Computed values

[HISS+SOC] Sc6CuTeSe (P-62m): DOS near EF (about ±0.4 eV) = 0.645 states/eV per atom
[r2SCAN] InNbBr5 (Imma): DOS near EF (about ±0.4 eV) = 0.778 states/eV per atom
[N12] TiV3Co4Ge4 (Pm): DOS near EF (about ±0.4 eV) = 0.902 states/eV per atom
[r2SCAN] CuCr2Te4 (Fd-3m), ++−− spin pattern: DOS near EF (about ±0.4 eV) = 0.334 states/eV per atom, largest local magnetic moment (spin contribution) = 2.812 Bohr magnetons, relative energy (ferromagnetic start = 0) = 98.03 meV per Cr atom [experimental value: CuCr2Te4 (spinel, Fd-3m): ordered moment = 3.1118 μB (for Cr, 4.2 K, B site)]
[PBEsol] Fe2Pt3Pd7 (C2/m), +3.6% shear deformation between [010] and [100]: DOS near EF (about ±0.4 eV) = 1.040 states/eV per atom, spin polarization near the Fermi level = -22.50 %, largest local magnetic moment (spin contribution) = 3.305 Bohr magnetons, elastic strain energy = 5.452 meV atom⁻¹, tangential stress = 3.387 GPa
[LDA] TiNi3Ge2 (P63/mmc): DOS near EF (about ±0.4 eV) = 0.715 states/eV per atom
[r2SCAN+rVV10] Sn5S7 (P-3m1), (0001) plane strained biaxially by +0.8%: DOS near EF (about ±0.4 eV) = 0.347 states/eV per atom, mean in-plane stress (negative in compression) = 0.715 GPa
[MS-B86bl] U4ReOsAl6 (P-3m1), +3% uniaxial strain along [0001]: DOS near EF (about ±0.4 eV) = 1.454 states/eV per atom, spin polarization near the Fermi level = 48.94 %, largest local magnetic moment (spin contribution) = 2.094 Bohr magnetons
[SG4] CoAuCu4Sn6 (P-3m1): DOS near EF (about ±0.4 eV) = 0.445 states/eV per atom
[r2SCAN] HfTi2MoC2N2 (P1): DOS near EF (about ±0.4 eV) = 0.344 states/eV per atom, total-energy difference E − E(ordered Imm2) = -5.928 meV atom⁻¹
[SCAN] RaSr2Hg6As6 (P-31m) (remark: doubtful): DOS near EF (about ±0.4 eV) = 0.100 states/eV per atom
[PBEsol] RhNiSi3Ge (Pm) (remark: doubtful: the average over energy may be far from the value at the Fermi level itself, and can even change the other way): DOS near EF (about ±0.4 eV) = 0.258 states/eV per atom
[HSE06] TaTi3Si4C8 (R3m), at 8 GPa: DOS near EF (about ±0.4 eV) = 0.125 states/eV per atom
[OFR2] Cr3C2 (Pnma), at 1.5 GPa: DOS near EF (about ±0.4 eV) = 0.687 states/eV per atom
[PBEsol] Mg4Hg2STe5 (P3m1), pressure: 3 GPa: DOS near EF (about ±0.4 eV) = 0.291 states/eV per atom
[PBEsol] Fe4Ge (I4/m), spin spiral, turn angle 120°: DOS near EF (about ±0.4 eV) = 1.535 states/eV per atom, largest local magnetic moment (spin contribution) = 1.671 Bohr magnetons, energy referenced to the calculation started from parallel spins = 254.2 meV per Fe atom